With PET-OMat-S+D3(BJ) (machine-learned potential), we obtain for alpha-beryllium bromide (uniaxially strained by -2.4% along [001]) an energy relative to the unstrained structure of 2.130 meV/atom and a uniaxial tensile stress (negative in compression) of -1.089 GPa.